DFT results

crystal, symmetry, case, functional, remark, result
Zr diffusion along the coincidence-site-lattice interface between Rh(111) and O-terminated α-quartz SiO₂(0001), -, "surface cell ratio 13:4, misorientation 13.9°, ε1 = -1.5% and ε2 = -1.5% in SiO₂", DFT-r2SCAN, "this method missed its lab check; an idealized interface; metastable, as the host can rebuild around the defect", "activation energy including any defect formation (along [-101]) 2.93 eV; activation energy including any defect formation (along [1-21]) 2.93 eV; activation energy in the easiest direction minus the bulk's -0.54 eV; activation energy in the easiest direction minus the bulk's, plus the segregation energy -4.14 eV"
(-111)-oriented monoclinic ZrO₂ after surface hydroxylation (4.5 × 10¹⁴ OH/cm² in bridging sites), -, "F atom (bonded to Cl; accepting an H bond from O) of intact adsorbed ClF3, adsorption density 0.75 nm⁻²", PBEsol ΔSCF on r2SCAN+rVV10 geometries, "its lab check passed, but had no case like this; at best metastable, as a reacted form is lower; less sure, as electrons probably drifted into a level that the hole pulls down", "core-level F 1s binding energy (from the vacuum level of the adsorbate-free surface, calibrated to one measured line) 689.84 eV"
breaking of the Hf–O bond of cluster Hf(OH)₃–OAl(OH)₂(H₂O) (model of doped or mixed HfO₂) by H₂O₂ in water without cleaving the O–O bond of H₂O₂, -, "pathway other than the lowest located, new ligand first coordinates at the metal center, 3 additional waters treated explicitly, 1 molar etchant", r2SCAN-D4/SMD//B3LYP-D4, "this method missed its lab check; the metal has fewer neighbors than in many solids, so may react far more easily than its film; the metal may hold too few waters; ωB97M-V's barriers on metals are below measured ones; forms with a further bridge, which can be much lower, were left out", Gibbs energy barrier at 25 °C (largest rise from the reactants or any minimum reached first) 55.3 kJ/mol
pentatitanium trisilicide, #193, "vacancy-assisted Rh migration, replacing titanium, with a titanium-site vacancy as its partner", RPBE on r2SCAN geometries, the same calculation in r2SCAN missed its lab check, activation energy of diffusion at a fixed vacancy concentration 2.32 eV
"Pca2_1 HfO₂:(La,Y) with 3.12% La and 3.12% Y on the cation sublattice and 1.56% charge-compensating V_O on the O sublattice", -, "stress-free, single Hf₃₀LaYO₆₃ special quasirandom structure, collective polarization reversal through the nonpolar tetragonal intermediate", r2SCAN+rVV10, the tetragonal structure is distorted, mean travel of the anions relative to the cations 0.533 Å; effective charge of an anion over its travel -1.95 e
perovskite-type BaZrO₃ in which magnesium replaces 1 of the barium atoms in 8 formula units, -, "stress-free, space group Amm2, pseudocubic axes a ≤ b ≤ c", DFT-PBEsol, "not checked against measurements; the cell is polar, so this may be a frozen ferroelectric's response; includes local shifts around the defects", ionic polarization from formal charges 17.6 μC/cm²
gas-phase protonolysis TS for W(CH₃)₆ + HI → W(CH₃)₅I + CH₄, -, reaction path with 2S+1 = 1, ωB97X-D3(BJ), -, W-C distance (breaking bond) 2.27 Å; W-C Mayer bond order (breaking bond) 0.92; H-I distance (breaking bond) 1.67 Å; H-I Mayer bond order (breaking bond) 0.76; W-I distance (forming bond) 3.31 Å; W-I Mayer bond order (forming bond) 0.37
boron monoarsenide, #216, "compressive loading in the [111] direction, uniaxial stress state", DFT-r2SCAN, -, distance between the B-As neighbours that the load stretches most (at 26% compressive strain) 2.133 Å
"a-InGaZnO₄ (low density, 5.24 g/cc)", -, "O atom (bonded to 2 Ga and 1 Zn; 3.85 Å from the defect) at interstitial H (charge +1; as a hydroxyl; nearest metals Ga at 2.4 Å, In at 2.6 Å, Zn at 2.7 Å, Ga at 2.9 Å and Zn at 3.4 Å)", LAK on r2SCAN geometries, such values missed their lab check; a learned potential made the glass, quadrupole coupling C_Q of ¹⁷O 5.06 MHz
amorphous GaZnO_x (Ga/Zn = 5/1), -, "Ga atom (bonded to 5 O at 1.88 to 2.05 Å), melt-quench model no. 7, without defects", HSE06 on r2SCAN geometries, such values missed their lab check; a learned potential made the glass, quadrupole coupling C_Q of ⁷¹Ga 19.5 MHz
aqueous oxidation of the Si-Si bond of Si(OH)3-SiH2CH3 (a cluster model of carbon-doped silicon) by peracetic acid, -, "reactants plus 3 explicit H2O, etchant conc. 1 M, multistep oxidative route", r2SCAN-D4/SMD//B3LYP-D4, this method missed its lab check, "Gibbs energy of the reactant complex relative to the separated reactants (25 °C) 17.5 kJ/mol; Gibbs energy of the first transition state relative to the separated reactants (Si-O forms and H transfer, 25 °C) 63.4 kJ/mol; Gibbs energy of the first intermediate relative to the separated reactants (adduct, 25 °C) 50.2 kJ/mol; Gibbs energy of the second intermediate relative to the separated reactants (adduct, 25 °C) 36.8 kJ/mol; Gibbs energy of the third transition state relative to the separated reactants (Si-O forms, Si-Si breaks, O-O breaks and H transfer, 25 °C) 32.4 kJ/mol; Gibbs energy of the product complex relative to the separated reactants (25 °C) -541.4 kJ/mol"
"layered hexagonal Al₀.₇₅Sc₀.₂₅N alloyed with Zn and Hf (8.33% and 8.33% of the cation sublattice, respectively), flat layers imposed", -, "fully relaxed Al₂₈Sc₁₂Hf₄Zn₄N₄₈ supercell, one special quasi-random structure", r2SCAN+rVV10, -, volume per cation site 22.30 Å³; c/a ratio 1.261
Ga-site vacancy close to the HfO₂/GaN(0001) interface, -, "6.1 Å into the GaN from interface 1 (Ga-face (0001) GaN against HfO₂), site bonded to 4 N", TASK, one site in one model; not converged with the cell's size; the same calculation in HSE06 missed its lab check, effective correlation energy U (charge -2) 0.06 eV
elementary step AlHI* + * → AlI* + H* on Ni₂Al₃(10-11) with Al termination, -, -, optB88-vdW//rev-vdW-DF2, this method puts whole depositions too far uphill, reaction energy (each species adsorbed separately) -0.25 eV
β-ZrF₄ (100) facet, -, "reaction Zr(N2H4)* + N2H4(g) → Zr(N2H4)2* at a top Zr atom (originally bonded to 6 F), 1.54 nm² surface cell", HSE06-D3(BJ)//r2SCAN+rVV10, not checked against measurements; a state may be metastable, reaction energy of the ligand's uptake -1.07 eV
"InMe3 adsorbed on Ge(100)-(2×1), with one SH and one H on each dimer, and every SH on the same side of the row", -, "not dissociated, surface concentration 0.78E14 cm-2", r2SCAN+rVV10, "not checked against measurements; at best metastable, as a reacted form is lower in r2SCAN+rVV10", adsorption energy (negative if bound) -0.75 eV
aqueous cleavage of the B-O bond of B(OH)F-OSi(OH)₃ (a cluster model of borosilicate glass) by HF with H₃PO₄, -, "microsolvated by 3 additional H2O, c(preassociated etchant) = 1 mol/L, associative path", LC-ωPBE-D3(BJ)/SMD//B3LYP-D4, "this method missed its lab check; rough, as its top isn't a saddle", "Gibbs energy barrier at 25 °C (largest rise from the reactants or any minimum reached first) 53.4 kJ/mol; log10 of the Eyring rate per bond in s⁻¹ (25 °C, 1 mol/L of preassociated etchant) 3.4"
fluorinated m-HfO₂(001) (7.6 bridging F nm⁻²), -, "recoil ejection of HfF2 from the surface, HfF₂ (bridging ligands included) given a 15.49 eV kick normal to and out of the surface, 4 Hf-O and 2 F-Hf bonds to the surface, Hf lying 1.13 Å below the top atom, 1.06 nm² lateral cell, 0 K, one MD run, desorbing fragment = kicked atoms with retained ligands, minus any fragments that broke loose", r2SCAN molecular dynamics, "may be off, as the trajectory didn't conserve energy well", kinetic energy of the departing fragment along the normal (at 15.17 fs) 12.99 eV; kinetic energy of the departing fragment along the normal (at 31.34 fs) 9.92 eV; kinetic energy of the departing fragment along the normal (at 49.08 fs) 7.64 eV; kinetic energy of the departing fragment along the normal (at 70.08 fs) 5.34 eV; kinetic energy of the departing fragment along the normal (at 94.08 fs) 3.01 eV; kinetic energy of the departing fragment along the normal (at 127.39 fs) 2.06 eV
gaseous Si(NCO)4, -, name: tetrakis(isocyanato)silane, r2SCAN-D4//ωB97X-D3(BJ), "not checked against measurements; this method's vertical and adiabatic electronic energies are in an impossible order, so at least one is poor", vertical ionization energy 10.30 eV; adiabatic ionization energy 10.40 eV
"hydroxylated bixbyite In₂O₃(111), OH_br density = 3.4 nm⁻² (br = bridging)", -, "reaction O-InMe2* + OH → O-InMe(OH)* + Me (ligand's substitution by a radical; following O-H* + InMe3 → O-InMe2* + CH4; the grafted In is bonded to one O and one OH of the surface), 1.78 nm² surface cell", r2SCAN+rVV10, not checked against measurements; other bonds change too, reaction energy (from the separated reactants to the separated products) -1.33 eV; desorption energy of the gaseous product 0.21 eV
titanium(IV) carbide, #225, P bound to the C vacancy, PBEsol on rescaled r2SCAN geometries, "not checked against measurements; the lowest interstitial has a host atom off its site, which may take a high barrier to reach; in the undisturbed crystal it would dissolve less, bind to vacancies more strongly and perhaps move faster", log10 of the vacancies per host atom needed to trap half of the P (100 °C) -46.7; log10 of the vacancies per host atom needed to trap half of the P (400 °C) -25.4; log10 of the vacancies per host atom needed to trap half of the P (800 °C) -15.5
Ga₂O₃ with an amorphous structure, -, "O atom (bonded to 4 Ga; 2.57 Å from the defect) at interstitial H (charge -1; as H on metal; nearest metals Ga at 1.5 Å, Ga at 2.2 Å, Ga at 2.7 Å, Ga at 2.8 Å and Ga at 2.9 Å)", DFT-r2SCAN, such values missed their lab check; a learned potential made the glass; usually not the lowest form at this charge, quadrupole coupling C_Q of ¹⁷O 2.35 MHz; field-gradient asymmetry η 0.36
"antipolar o-Hf₀.₅Zr₀.₅O₂ (001) film (Pbca, freestanding, 6 cation layers thick)", -, "(hkl) in the 10.0 × 5.2 × 5.1 Å cell setting, Hf/Zr ordered in alternate planes, in-plane ε_xx = ε_yy = -1.5%, no adsorbates", PBEsol on r2SCAN+rVV10 geometries, not checked against measurements; it may have no barrier to the lower form; only metastable, "surface energy (mean of both faces, relative to the equally strained crystal) 1.70 J/m2; energy relative to the bulk monoclinic (P21/c) phase without strain 512.1 meV per cation; magnitude of the difference between its faces' vacuum levels 0.00 eV"
amorphous InGaO_x (In/Ga = 1/1), -, "In atom (with a share of the trapped electrons; neighbours O at 2.12, 2.16, 2.19, 2.34 and 2.38 Å; nearest metal In at 2.77 Å; 2.69 Å from the defect) at interstitial H (charge -1; as a hydroxyl; nearest metals Ga at 2.5 Å, In at 2.5 Å, In at 2.7 Å, In at 2.7 Å and In at 2.8 Å)", HSE06 on r2SCAN geometries, "such values missed their lab check, which had only other elements; a learned potential made the glass; it may ionize in a larger cell; metals trap two of the electrons, and in HSE06 such forms are almost never as stable as charge +1; includes a lasting rearrangement of the glass", quadrupole coupling C_Q of ¹¹⁵In -268 MHz; field-gradient asymmetry η 0.46